Calculated properties

When the (100) surface of NbIr2Cu (I4/mmm) (7.9 Å film) is calculated with DFT (PBEsol), the computed band gap is 0.00 eV.
When the (10-10) face of rhombohedral Y2NO (R-3m, rhombohedral) (film 9.8 angstroms in thickness) is calculated with r²SCAN+D3(BJ) (remark: doubtful: it includes the strain energy of another functional's geometry), the surface energy γ is 2.12 J/m².
When the (10-10) surface of Fe3In (P63/mmc) (9.3 Å film) is calculated with SOGGA (remark: doubtful: it includes the strain energy of another functional's geometry), the surface energy γ is 1.72 J/m².
We ran rev-vdW-DF2 on trigonal GaInCo6Sc4 (P-3m1, trigonal) (remark: doubtful) and found that its DOS within ~0.4 eV of EF is 1.216 states/eV per atom, its spin polarisation of the electronic states near the Fermi level is -14.52 % and its highest spin magnetic moment among all atomic sites is 0.219 μB.
When a neutral Mg(i) center in monoclinic Al4MgO7 (C2/c, monoclinic) (calculated in a cell of 48 atoms) is calculated with hybrid DFT (HSE06), the maximum host-atom displacement Δr_max is 0.678 Å.
When monoclinic Mg4CaSrO6 (C2, monoclinic) is calculated with DFT (r2SCAN), the electron effective mass is 0.36 m_0.
We ran vdW-DF-C09 on rhombohedral CuAg2Co2 (R3m, rhombohedral) and found that its computed band gap is 0.00 eV.
We ran HSEsol on a neutral Pt(Se) center (next to 2 Pt and 1 Te) in a sheet of PtTeSe4 (calculated in a cell of 36 atoms) and found that its computed largest energy gap near the Fermi level is 0.880 eV and its computed gap between the highest occupied and lowest unoccupied levels is 0.880 eV.
When Ir4As4TeSe3 (R3) is calculated with DFT (PBEsol), the formation energy per atom is -0.51 eV atom⁻¹.
We ran TM on tetragonal Pt9Ti2Zr (P4/mmm, tetragonal) (remark: doubtful: the average over energy may be far from the value at the Fermi level itself, and can even change the other way) and found that its DOS within ~0.4 eV of EF is 0.552 states/eV per atom.
We ran HSEsol on orthorhombic GaCu2BS4 (Ama2, orthorhombic) and found that its computed band gap is 0.93 eV.
We ran HISS on a film with its surfaces parallel to the (001) planes of VSiO3 (slab thickness of about 10 Å, surface indexed in the ordered cell) (remark: not the ground state) and found that its highest spin magnetic moment among all atomic sites is 2.321 μB.